Calculated properties

Compound, Space group, Functional, RPA–DFT formation energy discrepancy [eV atom⁻¹]
TaO2F, P3121, derived from our DFT code (r2SCAN) and from the RPA on formation and cohesion (on r2SCAN's orbitals), 0.14
Pt3MgO6, #65, derived from VASP (r2SCAN) and from the RPA on formation and cohesion (on r2SCAN's orbitals), 0.08
IrTiSi, #62, derived from VASP (r2SCAN) and from the RPA on formation and cohesion (on r2SCAN's orbitals), 0.09
cubic scandium nitride, -, derived from our DFT code (r2SCAN) and from the RPA on formation and cohesion (on r2SCAN's orbitals), 0.08
VN (vanadium nitride), #194, derived from our DFT code (r2SCAN) and from the RPA on formation and cohesion (on r2SCAN's orbitals), 0.16
TaIrSi, Pnma, derived from VASP (r2SCAN) and from the RPA on formation and cohesion (on r2SCAN's orbitals), 0.06
TiMoN2, P63/mmc, derived from VASP (r2SCAN) and from the RPA on formation and cohesion (on r2SCAN's orbitals), 0.14
PtLaC2, #38, derived from VASP (r2SCAN) and from the RPA on formation and cohesion (on r2SCAN's orbitals), 0.08
GaBe2CuTe4, #82, derived from our DFT code (r2SCAN) and from the RPA on formation and cohesion (on r2SCAN's orbitals), 0.08
CsAlCl3, R-3m, derived from our DFT code (r2SCAN) and from the RPA on formation and cohesion (on r2SCAN's orbitals), 0.03
Ir4GaAl2, I4/mmm, derived from our DFT code (r2SCAN) and from the RPA on formation and cohesion (on r2SCAN's orbitals), 0.03
MgAl2O4 spinel, Fd-3m, derived from our DFT code (r2SCAN) and from the RPA on formation and cohesion (on r2SCAN's orbitals), 0.11
PtNiSc2, #225, derived from VASP (r2SCAN) and from the RPA on formation and cohesion (on r2SCAN's orbitals), 0.03
MnP-type palladium monogermanide, -, derived from our DFT code (r2SCAN) and from the RPA on formation and cohesion (on r2SCAN's orbitals), 0.01
Ti3W5Ir2, P4/mmm, derived from our DFT code (r2SCAN) and from the RPA on formation and cohesion (on r2SCAN's orbitals), 0.05
TaVO3F4, Pm, derived from our DFT code (r2SCAN) and from the RPA on formation and cohesion (on r2SCAN's orbitals), 0.21
Rh3AlO6, #146, derived from VASP (r2SCAN) and from the RPA on formation and cohesion (on r2SCAN's orbitals), 0.05
chalcopyrite BeSiN2, I-42d, derived from VASP (r2SCAN) and from the RPA on formation and cohesion (on r2SCAN's orbitals), 0.03
GaY2P, #63, derived from our DFT code (r2SCAN) and from the RPA on formation and cohesion (on r2SCAN's orbitals), 0.03
TiPt6In, Fm-3m, derived from ABINIT (r2SCAN) and from the RPA on formation and cohesion (on r2SCAN's orbitals), 0.01
InN3O6, #148, derived from VASP (r2SCAN) and from the RPA on formation and cohesion (on r2SCAN's orbitals), 0.08
Sr2AsI, R-3m, derived from our DFT code (r2SCAN) and from the RPA on formation and cohesion (on r2SCAN's orbitals), 0.04